Simulation summary

crystal	space group	system	theory	remark	result	expt.
VSi2	P3212	Co substituting for Si, 1 in 18	r²SCAN	-	lattice constant a 4.523 Å; lattice constant c 6.332 Å; mean distance from the doped site to its 10 nearest neighbours 2.517 Å; change in volume per atom -0.224 %	-
MnBi2Se4	I41/amd	neutral Se-on-Bi antisite, 28-atom cell	RS-DDH	doubtful	net spin moment of the cell 1 μB	-
tin(II) bromide (SnBr$_2$)	Pnma	neutral vacant Br site (2-fold site), simulation box of 24 atoms	DD-RSH-CAM	-	theoretical widest gap near the Fermi level 1.617 eV; theoretical gap between filled and empty levels 1.278 eV; net spin moment of the cell 1 μB; largest spin moment on one atom 0.189 μB	undoped SnBr2 (Pnma): band gap 3.4 eV
PdPtLa$_2$ (11$\bar{2}$0)	R$\bar{3}$m	d$_{slab}$ = 4.2 Å	rMS-RPBEl	-	work function 2.96 eV	-
In5Al2Sb7	Imm2	neutral Sb vacancy (site 1 of 4), 28-atom cell, from the pure elements	HSE06	doubtful: it includes the strain energy of another functional's geometry	formation energy 3.06 eV	-
TiSn3S7Se	R3m	I substituting for S (site 3 of 3), 1 in 14	r²SCAN	-	substitution energy 0.25 eV	-
Cu$_2$USr$_2$S$_5$	C2/m	neutral vacant Cu site, simulation box of 30 atoms	HSE06	-	theoretical gap between filled and empty levels 0.395 eV; net spin moment of the cell 5 μB; largest spin moment on one atom 1.909 μB	-
PuSrO$_4$	R$\bar{3}$m	-	MS-B86bl	doubtful: it includes the strain energy of another functional's geometry	formation energy -2.68 eV per atom	-
Al$_2$In$_2$Sc$_4$ON$_7$	R3m	far configuration	r²SCAN	-	lattice constant a 6.256 Å; lattice constant c 30.91 Å; shortest distance between the two O atoms 4.204 Å	-
A15-type V$_3$Ge	-	Be at the Ge position, 1/8 substitution	PBEsol	-	density of states within about 0.4 eV of the Fermi level 1.310 states/eV per atom	-
rock salt scandium nitride	-	-	PET-OMat-S (machine-learned potential)	-	longitudinal speed of sound in a polycrystal 9.698 km/s; transverse speed of sound in a polycrystal 5.993 km/s; elastic Debye temperature 871.1 K	Debye temperature 721 K
Sn$_3$InSe$_4$ (110)	P4/mmm	d$_{slab}$ = 14.8 Å	PBEsol	doubtful: the k-mesh, or the interpolation on it, may be too coarse	density of states within about 0.2 eV of the Fermi level 0.255 states/eV per atom	-
Sn$_2$GaSb (110)	I$\bar{4}$2d	d$_{slab}$ = 11.2 Å	vdW-DF-cx	-	density of states within about 0.2 eV of the Fermi level 0.176 states/eV per atom	-
PdCoV$_6$	Pm$\bar{3}$	-	optB88-vdW	-	density of states within about 0.4 eV of the Fermi level 1.300 states/eV per atom	-
AlGeP (11$\bar{2}$0)	P3m1	d$_{slab}$ = 7.8 Å	r²SCAN	-	electron affinity 4.56 eV	-
TaNbW4	P-3m1	-	PBEsol	-	volume 16.2 Å³ per atom	-